DFT results

According to transition-state theory on rev-vdW-DF2//r2SCAN+rVV10 (no better than guessing on published processes), the initial uptake of tetrakis(tert-butoxo)hafnium after the inhibitor bis(dimethylamino)dimethylsilane (100 Pa; a full layer wherever it stays) on clean ruthenium (0001) versus OH-terminated amorphous HfO₂ (6.7 OH/nm²) (P_prec = 10 Pa) (remark: this method missed its lab check on sticking probabilities; first steps on ideal surfaces, not a film's selectivity; one patch of a glass that a learned potential made; this approach missed its lab check on selectivity; uptake on HfO2 is rough; uptake on Ru(0001) may be too high) has a log10 of the ratio of the uptake rate on Ru(0001) to that on HfO₂ at 150 °C of -6.8, a log10 of the ratio of the uptake rate on Ru(0001) to that on HfO₂ at 250 °C of -5.3 and a log10 of the ratio of the uptake rate on Ru(0001) to that on HfO₂ at 350 °C of -4.2.